At the r2SCAN level, Ca3Ag3Au2 (P-62m) shows a reflectivity (450 nm) of 61 %, a reflectivity (550 nm) of 70 %, a reflectivity (633 nm) of 67 % and a reflectivity (650 nm) of 67 %.
At the r2SCAN level, Hf₄AlGe (I422) shows a reflectivity (450 nm) of 45 %, a reflectivity (550 nm) of 44 %, a reflectivity (633 nm) of 46 % and a reflectivity (650 nm) of 46 %.
According to r2SCAN, Rh₃PdIn₄ (R3̄m) has a reflectivity (450 nm) of 38 %, a reflectivity (550 nm) of 45 %, a reflectivity (633 nm) of 50 % and a reflectivity (650 nm) of 50 %.
At the r2SCAN level, IrCuIn4 (P4/mmm) shows a reflectivity (450 nm) of 52 %, a reflectivity (550 nm) of 54 %, a reflectivity (633 nm) of 65 % and a reflectivity (650 nm) of 66 %.
According to r2SCAN, CaPt₄Sn₂ (P4₂/mnm) has a reflectivity (450 nm) of 51 %, a reflectivity (550 nm) of 55 %, a reflectivity (633 nm) of 59 % and a reflectivity (650 nm) of 59 %.
At the r2SCAN level, FeRuRhSi (F-43m) shows a reflectivity (450 nm) of 57 %, a reflectivity (550 nm) of 54 %, a reflectivity (633 nm) of 52 % and a reflectivity (650 nm) of 51 %.
According to r2SCAN, Sr2Pd6GeSb (C2/m) has a reflectivity (450 nm) of 51 %, a reflectivity (550 nm) of 50 %, a reflectivity (633 nm) of 49 % and a reflectivity (650 nm) of 50 %.
According to r2SCAN, Ru₂CrGa (Fm3̄m) has a reflectivity (450 nm) of 61 %, a reflectivity (550 nm) of 60 %, a reflectivity (633 nm) of 59 % and a reflectivity (650 nm) of 60 %.